DFT results

Within DFT (r2SCAN), CaZrBi2 (R-3m) (+2.4% uniaxial strain along [1-100], other dimensions held) is found to have a minimum optical phonon frequency ω_min at the Γ point (imaginary modes negative) of 82.84 cm^-1.
Within DFT (PBEsol), Pb3CdS2Se2 (R3m, No. 160) is found to have a compression modulus of 61 GPa.
Within r2SCAN+rVV10, Sc2FeRuIn2 (Amm2, No. 38) (+3.6% uniaxial strain along [100]) is found to have an E(ε) − E(0) of 11.77 meV atom⁻¹ and a longitudinal stress in uniaxial tension (+) or compression (−) of 5.983 GPa.
Cd2SnSeS3 (Cm) was studied in PET-OMat-S (machine-learned potential), where its cell volume per atom equals 29 Å³ per atom.